Calculated properties

crystal, case, method, remark, result
"Se-doped AlN (P63mc, 1.39% of N sites substituted, 6.7×10²⁰ cm⁻³)", "periodic array of neutral dopants, at the undoped r2SCAN lattice, site symmetry m, no spin-orbit coupling", LAK on r2SCAN geometries, not checked against measurements, magnetic moment per dopant atom 1 Bohr magnetons; magnetic moment of the selenium atom 0.00 Bohr magnetons; magnetic moment on the atoms neighboring Se 0.13 Bohr magnetons
HfS2 (P-3m1) with P on 1.04% of the S sites (3.1×10²⁰ cm⁻³), "bulk layered crystal, periodic array of neutral dopants, at the undoped r2SCAN+rVV10 lattice, no spin-orbit coupling", TASK on r2SCAN+rVV10 geometries, not checked against measurements, magnetic moment per dopant atom 1 Bohr magnetons; magnetic moment of the phosphorus atom 0.34 Bohr magnetons; magnetic moment on the atoms neighboring P 0.01 Bohr magnetons
ZnO (P63mc) with V on 6.25% of the Zn sites (2.6×10²¹ cm⁻³), "periodic array of neutral dopants, at the undoped r2SCAN lattice, no spin-orbit coupling", HSE06 on r2SCAN geometries, "not checked against measurements; unreliable, as the coarse k-mesh may polarize the carriers falsely", magnetic moment per dopant atom 2.27 Bohr magnetons; magnetic moment of the vanadium atom 1.87 Bohr magnetons; magnetic moment on the atoms neighboring V 0.02 Bohr magnetons
diamond (space group Fd-3m) doped with 1.56 at.% substitutional gallium on carbon sites (2.8×10²¹ atoms/cm³), "periodic array of neutral dopants, at the undoped r2SCAN lattice, no spin-orbit coupling", LAK on r2SCAN geometries, not checked against measurements; its carriers are neither clearly free nor bound, magnetic moment per dopant atom 0.18 Bohr magnetons; magnetic moment of the gallium atom 0.03 Bohr magnetons; magnetic moment on the atoms neighboring Ga 0.06 Bohr magnetons
cubic BN (F-43m) with Cd at 1.56% of the B positions and a dopant density of 1.3 × 10²¹ /cm³, "periodic array of neutral dopants, at the undoped r2SCAN lattice, no spin-orbit coupling", r²SCAN, not checked against measurements, magnetic moment per dopant atom 1 Bohr magnetons; magnetic moment of the cadmium atom 0.14 Bohr magnetons; magnetic moment on the atoms neighboring Cd 0.46 Bohr magnetons
heavily vanadium-doped 3C-SiC (F-43m) with 1.56% silicon-site substitution (7.6×10²⁰ cm⁻³), "periodic array of neutral dopants, at the undoped r2SCAN lattice, site symmetry -42m, no spin-orbit coupling", LAK on r2SCAN geometries, "not checked against measurements; another form is close in energy, and other methods may prefer it", magnetic moment per dopant atom 1 Bohr magnetons; magnetic moment of the vanadium atom 0.99 Bohr magnetons; magnetic moment on the atoms neighboring V -0.09 Bohr magnetons
"Zn2SnO4 (P4122) with W replacing 6.25% of the Zn atoms, i.e. 1.5×10²¹ W atoms per cm³", "periodic array of neutral dopants, site beside 6 O, at the undoped r2SCAN lattice, site symmetry 2, no spin-orbit coupling", HSE06 on r2SCAN geometries, "not checked against measurements; unreliable, as the coarse k-mesh may polarize the carriers falsely", magnetic moment per dopant atom 3.25 Bohr magnetons; magnetic moment of the tungsten atom 2.33 Bohr magnetons; magnetic moment on the atoms neighboring W 0.10 Bohr magnetons
Zn-doped 3C-SiC (F-43m) with 3.12% of the Si sites substituted (1.5×10²¹ cm⁻³), "periodic array of neutral dopants, at the undoped r2SCAN lattice, no spin-orbit coupling", LAK on r2SCAN geometries, not checked against measurements; its carriers are neither clearly free nor bound, magnetic moment per dopant atom 2 Bohr magnetons; magnetic moment of the zinc atom 0.18 Bohr magnetons; magnetic moment on the atoms neighboring Zn 0.66 Bohr magnetons
"γ-polytype InSe (R3m) where Ge occupies 3.12% of the In sites, dopant density 5.3 × 10²⁰ cm⁻³", "bulk layered crystal, periodic array of neutral dopants, site beside 3 Se and 1 In (in its layer's upper half, along z), at the undoped r2SCAN+rVV10 lattice, site symmetry 3m, no spin-orbit coupling", r2SCAN on r2SCAN+rVV10 geometries, "not checked against measurements; another form is close in energy, and other methods may prefer it; its carriers are neither clearly free nor bound", magnetic moment per dopant atom 0.90 Bohr magnetons; magnetic moment of the germanium atom 0.13 Bohr magnetons; magnetic moment on the atoms neighboring Ge 0.32 Bohr magnetons